- wurtzite AlN in P63mc, Si–Zn complex (Si(Al)–Zn(Al)), charge +1, spin 1/2, about C1 symmetry, nucleus: Al with 4 N at 1.86 to 1.92 Å, 1.9 Å from the atom with the most spin: r²SCAN on HSE06 geometries quadrupole coupling eQVzz/h of ²⁷Al -4.15 MHz, net spin on the atom (in its Voronoi cell) -0.002 electrons
- α-Al2O3 in R-3c, Hf–vacancy complex (Hf(Al)–V(Al)), charge 0, spin 1, about C1 symmetry, nucleus: Al with 6 O at 1.82 to 1.98 Å, 1.93 Å from the atom with the most spin, mean of 2 alike: HSE06 quadrupole coupling eQVzz/h of ²⁷Al 3.24 MHz, field-gradient asymmetry η 0.55, net spin on the atom (in its Voronoi cell) -0.007 electrons, net s spin on the atom (in its PAW sphere) -0.003 electrons, net p spin on the atom (in its PAW sphere) -0.004 electrons, net d spin on the atom (in its PAW sphere) -0.001 electrons